Simulation summary

CaAu₂Sn₂ (C2/m) was studied in r2SCAN+D3(BJ), where its energy of formation equals -0.51 eV per atom.
ZrSnS₂Se₂ (Cc) was studied in SevenNet-l3i5 (machine-learned potential), where its energy of formation equals -0.87 eV per atom.
Nb₄Co₄InGa (P4/m) (periodic 1/1 multilayer) was studied in MACE-MPA-0 (machine-learned potential), where its energy of formation equals -0.19 eV per atom.
Within GGA-PBEsol, Zr₂Sc₂Co₃Ga (P4mm) (periodic 2/2 multilayer) is found to have an energy of formation of -0.41 eV per atom.
Ag2In2SeSTe2 (R3m) (2 + 2 superlattice) was studied in GGA-PBEsol, where its energy of formation equals -0.21 eV per atom.
Within GGA-PBEsol, Y₂ZnMg (P4/mmm) is found to have an energy of formation of -0.23 eV per atom.
Ni6SnSb (Fm-3m) (1 + 1 superlattice) was studied in RPA@r2SCAN, where its energy of formation equals -0.17 eV per atom.
Within MACE-MPA-0 (machine-learned potential), MgY₃C (Pm3̄m) is found to have an energy of formation of -0.24 eV per atom.
Within HSE, Sr₃CaCuAgSb₂ (Pmm2) (periodic 1/1 multilayer) is found to have an energy of formation of -0.68 eV per atom.
Sc₄AuCuAgCd (R3m) (periodic 1/1 multilayer) was studied in AM05 (remark: doubtful: it includes the strain energy of another functional's geometry), where its energy of formation equals -0.41 eV per atom.
SrY₂S₄ (P2/m) was studied in GGA-PBEsol, where its energy of formation equals -2.14 eV per atom.
Within GGA-PBEsol, RhAuCd₂In₂ (P4mm) (periodic 1/1 multilayer) is found to have an energy of formation of -0.16 eV per atom.
Within r²SCAN, ZrSn (Cmcm) (remark: doubtful: it includes the strain energy of another functional's geometry) is found to have an energy of formation of -0.50 eV per atom.
Hf₃Ti₃Te₄Se₂ (R32) (periodic 1/1 multilayer) was studied in GGA-PBEsol, where its energy of formation equals -0.87 eV per atom.
AgPtB (P3̄m1) (periodic 4/4 multilayer) was studied in PET-OMat-S (machine-learned potential), where its energy of formation equals 0.28 eV per atom.
NbMnFe (Imma) was studied in r²SCAN (remark: doubtful: a missing or small moment may come from starting with too little spin, or none), where its energy of formation equals 0.19 eV per atom.
PtRhIn4 (Pmmn) (2 + 2 superlattice) was studied in BLYP (remark: doubtful: it includes the strain energy of another functional's geometry), where its energy of formation equals -0.29 eV per atom.
NiPdAl (P4/mbm) (periodic 1/1 multilayer) was studied in MACE-MPA-0 (machine-learned potential), where its energy of formation equals -0.41 eV per atom.
Within PET-MAD-S 1.6 (machine-learned potential), BiSbTe2Se2 (C2/m) (2 + 2 superlattice) is found to have an energy of formation of -0.24 eV per atom.
Within MACE-MPA-0 (machine-learned potential), TiNbC (P3̄m1) (periodic 2/2 multilayer) is found to have an energy of formation of -0.60 eV per atom.
RhSnS (P2₁/c) was studied in SOGGA11 (remark: doubtful: it includes the strain energy of another functional's geometry), where its energy of formation equals -0.61 eV per atom.
Within PET-OMat-S (machine-learned potential), ZnCrN₂ (P6₃mc) is found to have an energy of formation of -0.21 eV per atom.
HfAg (P4/nmm) was studied in r²SCAN, where its energy of formation equals -0.12 eV per atom.
Within r²SCAN, NaLiSc2S4 (P3m1) (2 + 2 superlattice) is found to have an energy of formation of -2.01 eV per atom.